Simulation summary

Compound	Functional	Result
gas-phase reaction Nb((CH3)3CN)(N(CH3)2)3 → Nb((CH3)3CN)(CH3NCH2)(N(CH3)2) + HN(CH3)2	PBE0-D3(BJ)	absolute value of the TS imaginary frequency 1473 1/cm; C-H bond length in the transition state (breaking bond) 1.481 Å; Nb-N bond length in the transition state (breaking bond) 2.175 Å; N-H bond length in the transition state (forming bond) 1.321 Å
gas-phase reaction Ni(EtCp)2 + HF → Ni(EtCp)F + EtCpH	PBE0-D3(BJ)	magnitude of the imaginary frequency at the transition state 788 1/cm; breaking F-H bond length in the transition state 1.255 Å; breaking Ni-C bond length in the transition state 3.077 Å; forming C-H bond length in the transition state 1.303 Å; forming Ni-F bond length in the transition state 1.969 Å
gas-phase reaction TaMe5 + H2S → TaMe4(SH) + CH4	PBE0-D3(BJ)	magnitude of the imaginary frequency at the transition state 470 1/cm; breaking S-H bond length in the transition state 1.479 Å; breaking Ta-C bond length in the transition state 2.332 Å; forming C-H bond length in the transition state 1.610 Å; forming Ta-S bond length in the transition state 2.722 Å
gas-phase reaction Zr(MeCp)2Me(OMe) + NH3 → Zr(MeCp)Me(NH2)(OMe) + MeCpH	PBE0-D3(BJ)	magnitude of the imaginary frequency at the transition state 668 1/cm; breaking N-H bond length in the transition state 1.527 Å; breaking Zr-C bond length in the transition state 3.943 Å; forming C-H bond length in the transition state 1.253 Å; forming Zr-N bond length in the transition state 2.180 Å
gas-phase reaction Sn(tBu)(NMe2)3 → SnH(NMe2)3 + Me2C=CH2	PBE0-D3(BJ)	magnitude of the imaginary frequency at the transition state 893 1/cm; breaking C-H bond length in the transition state 1.774 Å; breaking Sn-C bond length in the transition state 2.422 Å; forming Sn-H bond length in the transition state 1.903 Å
gas-phase reaction AlH3(NMe3) + NH3 → AlH2(NH2)(NMe3) + H2	PBE0-D3(BJ)	magnitude of the imaginary frequency at the transition state 1118 1/cm; breaking N-H bond length in the transition state 1.404 Å; breaking Al-H bond length in the transition state 1.970 Å; forming H-H bond length in the transition state 0.971 Å; forming Al-N bond length in the transition state 1.935 Å
gas-phase reaction Zn(NMe2)2 + NH3 → Zn(NH2)(NMe2) + HNMe2	PBE0-D3(BJ)	magnitude of the imaginary frequency at the transition state 1276 1/cm; breaking N-H bond length in the transition state 1.271 Å; breaking Zn-N bond length in the transition state 2.011 Å; forming N-H bond length in the transition state 1.344 Å; forming Zn-N bond length in the transition state 2.027 Å
gas-phase reaction SiHCl3 + NH3 → SiHCl2(NH2) + HCl	PBE0-D3(BJ)	magnitude of the imaginary frequency at the transition state 173 1/cm; breaking N-H bond length in the transition state 1.122 Å; breaking Si-Cl bond length in the transition state 2.913 Å; forming Cl-H bond length in the transition state 1.754 Å; forming Si-N bond length in the transition state 1.827 Å